First-principles data

HSE06 predicts that a neutral vacant cobalt site in Hf3Co4Si4 (space group Immm) (calculated in a cell of 33 atoms) has a density of states N(E) averaged over approximately E_F ± 0.4 eV of 0.372 states/eV per atom.
LDA gives Co21Ga2B6 (space group Fm-3m) a density of states N(E) averaged over approximately E_F ± 0.4 eV of 1.343 states/eV per atom, a spin polarization around the Fermi energy of -15.97 % and a largest single-site spin moment (m_max) of 0.876 μB.
r2SCAN predicts that Hf substituting for Zr in YZr3N4 (space group Pm-3m) (1 in 12) has a density of states N(E) averaged over approximately E_F ± 0.4 eV of 0.282 states/eV per atom.
r²SCAN+SOC predicts that a neutral Cu-on-Pd antisite in PdCuAl2 (space group P4/mmm) (32-atom cell) has a density of states N(E) averaged over approximately E_F ± 0.4 eV of 0.198 states/eV per atom.
HISS gives La4Fe4Si3Ge5 (space group Cm) a density of states N(E) averaged over approximately E_F ± 0.4 eV of 0.340 states/eV per atom.
r2SCAN gives Pt substituting for Pd (next to 6 Cu and 6 Pd) in Pd6Ag2Cu3 (space group R-3m) (5.56% Pt) a density of states N(E) averaged over approximately E_F ± 0.4 eV of 0.693 states/eV per atom.
PBEsol predicts that Ca3Ga4Al2 (space group C2/m) has a density of states N(E) averaged over approximately E_F ± 0.4 eV of 0.403 states/eV per atom.
HSE12s predicts that an oxygen atom occupying a carbon lattice site (site 3 of 7) in V2Ta3Nb2C7 (space group R3m) (O doping level: 14.3%) has a density of states N(E) averaged over approximately E_F ± 0.4 eV of 0.373 states/eV per atom.
HSE06 predicts that Ca3Cu4Si2 (space group C2/m) has a density of states N(E) averaged over approximately E_F ± 0.4 eV of 0.332 states/eV per atom.
r2SCAN predicts that a neutral silver-on-gold antisite (9-fold site) in Au8Ag3Ga2 (space group Cmmm) (calculated in a cell of 26 atoms) has a density of states N(E) averaged over approximately E_F ± 0.4 eV of 0.295 states/eV per atom.
r²SCAN+SOC predicts that a neutral vacant titanium site (site 3 of 5) in WTi5C4Si2 (space group P3m1) (calculated in a cell of 48 atoms) has a density of states N(E) averaged over approximately E_F ± 0.4 eV of 0.282 states/eV per atom.
r²SCAN+SOC predicts that Sr2CaAu4Ga3 (space group P-4m2) has a density of states N(E) averaged over approximately E_F ± 0.4 eV of 0.462 states/eV per atom.
optB88-vdW predicts that a nickel atom occupying a titanium lattice site in Ti4Co7Ge6 (space group Im-3m) (Ni doping level: 12.5%) has a density of states N(E) averaged over approximately E_F ± 0.4 eV of 0.700 states/eV per atom.
optPBE-vdW gives CaMg26Sc18Ru9 (space group P4/mmm) a density of states N(E) averaged over approximately E_F ± 0.4 eV of 0.485 states/eV per atom.
LDA predicts that TaSn3S6Se2 (space group Pm) has a density of states N(E) averaged over approximately E_F ± 0.4 eV of 0.187 states/eV per atom.
r2SCAN predicts that Al substituting for Sn in a sheet of ZrSnS2Se2 (under -0.5% of biaxial strain in its plane, 16.7% Al) has a density of states N(E) averaged over approximately E_F ± 0.4 eV of 0.215 states/eV per atom.
r2SCAN predicts that Hf3C (space group P6322) has a density of states N(E) averaged over approximately E_F ± 0.4 eV of 0.794 states/eV per atom, a G_Hill of 70.40 GPa, a Young's modulus (Voigt–Reuss–Hill average) of 182.7 GPa, an elastic stiffness c11 of 252.2 GPa, an elastic stiffness c12 of 107.0 GPa and an elastic stiffness c13 of 90.08 GPa.
SOGGA gives Hf substituting for Sc in CaMgScIn (space group F-43m) (1 in 8) a density of states N(E) averaged over approximately E_F ± 0.4 eV of 0.713 states/eV per atom.
r²SCAN+SOC gives an indium atom occupying an iridium lattice site in D019 WIr3 (space group P63/mmc) (1 out of 18) a density of states N(E) averaged over approximately E_F ± 0.4 eV of 0.590 states/eV per atom.
r2SCAN gives TlInTe (space group Cmc21) a density of states N(E) averaged over approximately E_F ± 0.4 eV of 0.221 states/eV per atom.
LAK gives a neutral Mo vacancy in HfMoSi4 (space group P4/mmm) (24-atom cell) a density of states N(E) averaged over approximately E_F ± 0.4 eV of 0.329 states/eV per atom.
LDA predicts that a neutral vacant nickel site in La2Ni2Sn (space group P4/mbm) (calculated in a cell of 30 atoms) has a density of states N(E) averaged over approximately E_F ± 0.4 eV of 0.755 states/eV per atom.
PBEsol gives HfNiSi2 (space group P21/m) a density of states N(E) averaged over approximately E_F ± 0.4 eV of 0.241 states/eV per atom.
HSE06 predicts that a neutral interstitial hydrogen atom in Ba2Ru3O10 (space group P-1) (calculated in a cell of 30 atoms) has a density of states N(E) averaged over approximately E_F ± 0.4 eV of 0.277 states/eV per atom.
PBEsol predicts that a neutral vacant molybdenum site in TaNb2Mo2Si10 (space group Fmmm) (calculated in a cell of 45 atoms) has a density of states N(E) averaged over approximately E_F ± 0.4 eV of 0.364 states/eV per atom.
SOGGA gives a zirconium atom occupying a tantalum lattice site in TaW7 (space group P4/mmm) (1 out of 4) a density of states N(E) averaged over approximately E_F ± 0.4 eV of 0.401 states/eV per atom.
PBEsol gives Cu substituting for Ru in YRu2Ga2C (space group P4/mmm) (1 in 8) a density of states N(E) averaged over approximately E_F ± 0.4 eV of 0.464 states/eV per atom.
r2SCAN gives SnGeSi3 (space group C2/m) a density of states N(E) averaged over approximately E_F ± 0.4 eV of 0.059 states/eV per atom.
optB88-vdW predicts that a platinum atom occupying an iron lattice site in Fe2Al3Si (space group Fd-3m) (1 out of 8) has a density of states N(E) averaged over approximately E_F ± 0.4 eV of 0.562 states/eV per atom, a net spin magnetization integrated over the cell of 0.018 μB and a largest single-site spin moment (m_max) of 0.004 μB.
PBEsol predicts that Co4Al2SiGe3 (space group Cm) has a density of states N(E) averaged over approximately E_F ± 0.4 eV of 0.413 states/eV per atom and a Co2AlSi2–Co2AlGe2 mixing energy (P-3m1 endmembers as reference) of 8.927 meV per atom.
optPBE-vdW gives an iridium atom occupying a platinum lattice site (next to 3 Hf, 1 In and 8 Pt) in HfPt4In (space group P21/m) (1 out of 16) a density of states N(E) averaged over approximately E_F ± 0.4 eV of 0.448 states/eV per atom.
PBEsol predicts that La2Rh3ZnP4 (space group P-4m2) has a density of states N(E) averaged over approximately E_F ± 0.4 eV of 0.363 states/eV per atom.